First-principles data

Crystal; Symmetry; System; Method; Remark; Result
V₅Al₂C₃; R3̄m; -; DFT-r2SCAN; -; formation energy per atom -0.60 eV atom⁻¹
CaPr₂Te₄; I4̄2d; -; G₀W₀@r2SCAN; 4f levels left out; calculated G0W0 band gap 2.14 eV
antiperovskite Mn3InN; Pm-3m; -; r2SCAN+rVV10; -; formation energy per atom -0.37 eV atom⁻¹
Ga₂BiP; P4̄m2; -; r2SCAN+rVV10; -; volume per atom 25.3 A^3/atom
ZnGeTeO6; P321; -; the study of doping limits (r2SCAN, against HSE06's band edges); -; "Fermi-level limit for hole doping, measured upward from the top of the valence band 2.01 eV; upper limit of the Fermi level under n-type doping, measured down from the CBM 0.38 eV"
Sr₂Au₃Si; Pmm2; -; DFT-r2SCAN; -; volume per atom 24.8 A^3/atom
Zr7N8; P-1; dilute O solute; DFT-r2SCAN; -; "ΔH_sol(O on N site) -3.34 eV; heat of solution of oxygen on the nitrogen sublattice at the solubility limit 0.87 eV; change in supercell volume on replacing one nitrogen atom with oxygen -0.1 Å3"
(131) GdSn₂ surface; Cmcm; -; DFT-r2SCAN; -; r2SCAN molecular adsorption energy of NH₃ -1.08 eV